Computed values

3C-SiC:Se (F-43m, [Se] = 1.5×10²¹ cm⁻³, 3.12% of C sites), neutral dopants on a regular lattice, r2SCAN cell of the dopant-free crystal, SOC off
functional: TASK on r²SCAN geometries
remark: not checked against measurements; the Fermi level is uncertain
E_F − E_C: 0.765 eV

Zn2SnO4 (P4122) with Sb on 6.25% of the Zn sites (1.5×10²¹ cm⁻³), periodic array of neutral dopants, site beside 4 O, at the undoped r2SCAN lattice, site symmetry 2, no spin-orbit coupling
functional: TASK on r²SCAN geometries
remark: not checked against measurements
E_F − E_C (rigid-band approximation, undoped host at the same electron concentration): 1.286 eV
Fermi-level density of states N(E_F) for the same number of electrons in rigid host bands: 2.3e+21 per eV per cm³